Calculated properties

Calculations on Ga$_{2}$SnO$_{4}$ [Ama2, No. 40] with r²SCAN yield a net magnetization of 0.00 μ_B/atom.
Calculations on CaNdTe$_{2}$ [P4/mmm, No. 123] with r2SCAN+rVV10 (remark: 4f moments left out) yield a net magnetization of 0.00 μ_B/atom.
Calculations on GdNb$_{2}$O$_{6}$ [P$\bar{1}$, No. 2] with r2SCAN+rVV10 yield a net magnetization of 0.00 μ_B/atom.
Calculations on Lu$_{2}$MnCo$_{2}$ [Immm, No. 71] with r²SCAN yield a net magnetization of 0.00 μ_B/atom.